Computed values

[DD-PBE0] a-InGaZnO4:O_i, at a site where it rests at charge 0 as a peroxide ion, with O bonded to Ga at 1.86 Å, Ga at 2.25 Å, and O bonded to Zn at 1.92 Å (remark: a learned potential made the glass; not checked against measurements, and a related check on crystals missed; a single hole may be bound too weakly; one site in one model; includes a lasting rearrangement of the glass): transition level below conduction band (0/-1) = 1.62 eV, transition level below conduction band (-1/-2) = 1.74 eV, transition level above valence band (0/-1) = 1.82 eV, transition level above valence band (-1/-2) = 1.69 eV